Simulation summary

| Crystal | Case | Method | Remark | Energy of the heaped or upright form less the flat-lying form [eV] |
|---|---|---|---|---|
| 3-atom Au cluster on TiN(111) capped by 1 ML NH occupying the N sites of the following layer | not reacted with the substrate | r²SCAN+rVV10 | this method missed its lab check; an idealized termination | 0.82 |
| Cu_n (n = 5) on an α-cristobalite SiO₂(101) slab carrying 4.9 surface NH₂ groups/nm² | not reacted with the substrate | r²SCAN+rVV10 | this method missed its lab check; may include a change of the surface itself; the surface is metastable, as it has a lower form; the flat form isn't level | -0.58 |